HSE06 on r2SCAN geometries run on amorphous Ga-Zn oxide (Ga:Zn = 1:5), Zn atom (bonded to 4 O; 3.98 Å from the defect) at an O vacancy (charge 0; the missing O was bonded to 4 Zn; nearest metals Zn at 1.3 Å, Zn at 1.7 Å, Zn at 1.8 Å, Zn at 2.9 Å and Zn at 3.5 Å) (remark: such values missed their lab check; a learned potential made the glass) finished: zinc-67 quadrupolar coupling C_Q = 31.5 MHz
r²SCAN run on indium zinc oxide (amorphous, 1 In per 2 Zn), Zn atom (bonded to 4 O; 2.71 Å from the defect) at an O vacancy holding one H (charge -1; as H on metal; the missing O was bonded to 2 In and 2 Zn; nearest metals Zn at 1.9 Å, In at 2.1 Å, In at 2.3 Å, Zn at 2.7 Å and Zn at 3.2 Å) (remark: such values missed their lab check; a learned potential made the glass; it may ionize in a larger cell; metals trap two of the electrons, and in HSE06 such forms are almost never as stable as charge +1) finished: zinc-67 quadrupolar coupling C_Q = 25.2 MHz, electric field gradient asymmetry parameter = 0.23